First-principles data

| Compound | Space group | Case | Theory | Remark | Result |
|---|---|---|---|---|---|
| rhombohedral CuScPCl | R3m, #160 | same cell size and shape as CuScAsCl | r2SCAN+D3(BJ)-ATM | - | mean carrier speed at the Fermi energy 2.658 10⁵ m/s; spin polarization around the Fermi energy 66.60 %; max. atomic spin moment ms 0.180 μB |
| rhombohedral zirconium monobromide | R-3m, #166 | (0001)-plane biaxial strain: +0.8% | vdW-DF-cx | - | mean carrier speed at the Fermi energy 1.752 10⁵ m/s; strain energy Es 1.401 meV/atom; direction-averaged in-plane stress σip (positive for tension) 1.179 GPa |
| L11 NiCu | - | - | revPBE | - | mean carrier speed at the Fermi energy 3.573 10⁵ m/s; max. atomic spin moment ms 0.215 μB |
| hexagonal zirconium mononitride | P63/mmc, #194 | - | optB88-vdW | doubtful | mean carrier speed at the Fermi energy 4.615 10⁵ m/s |
| tetragonal Y2RhZn | P4/mmm, #123 | +3% biaxial strain parallel to (001), zero out-of-plane strain | PBEsol | doubtful | mean carrier speed at the Fermi energy 4.373 10⁵ m/s |
| trigonal platinum diphosphide | P-3m1, #164 | - | PBE+D3(BJ) | doubtful | mean carrier speed at the Fermi energy 9.153 10⁵ m/s |
| tetragonal CoNiGeSi | P4mm, #99 | - | LAK | - | mean carrier speed at the Fermi energy 3.674 10⁵ m/s |
| cubic Li2PdCd | Fm-3m, #225 | same cell size and shape as Li2PdAg | LDA | doubtful | mean carrier speed at the Fermi energy 9.341 10⁵ m/s |